Simulation summary

[mBEEF] cubic magnesium peroxide, (110) facet, t_film = 5.1 Å: ionization energy = 5.16 eV
[SG4] LaCuAlSi2 (#119), neutral antisite La on the Al sublattice (LaAl), 25-atom supercell: electronic density of states near the Fermi level (within about 0.4 eV) = 0.409 states/eV per atom
[HSE] Ta4NbW (P4/mmm): electronic density of states near the Fermi level (within about 0.2 eV) = 0.931 states/eV per atom
[r²SCAN+rVV10] CoCuAl2 (#225), (110) facet, t_film = 4.1 Å: WF = 4.83 eV
[r²SCAN] 2H-silver nickelate (#194), neutral Ni vacancy (VNi), 32-atom host supercell, chemical potentials taken from the elemental phases (remark: doubtful: the cells may differ in a second way, such as a distortion that only some of them made, so their differences needn't come from the stated change): formation enthalpy = 4.38 eV
[GGA-PBEsol] CaTi3Bi4 (#69), Ta at the Ti position (TaTi) (site 2 of 2), on 1 of 12 sublattice sites: substitution energy = 0.96 eV
[r²SCAN] ThRuSi3 (I4mm): electronic density of states near the Fermi level (within about 0.2 eV) = 0.337 states/eV per atom
[r²SCAN-L] Ag4Sc4Cd3InAl4 (#71) (remark: doubtful: it includes the strain energy of another functional's geometry): energy of mixing ΔE_mix (reference states: AgScInAl and AgScCdAl, both in space group Pmmm) = 3.379 meV/atom
[GGA-PBEsol] Ba2In (#62): volume = 41.3 Å³/atom
[GGA-PBEsol] VMoCu10 (C2/m): ΔEf = 0.22 eV per atom
[PET-OMat-S (machine-learned potential)] Cs3BP2 (#15), (110) facet, t_film = 19.8 Å: surface energy γ = 0.14 J m-2
[r²SCAN] MoRu6Al5 (#71), (001) facet, t_film = 19.0 Å: surface energy γ = 2.40 J m-2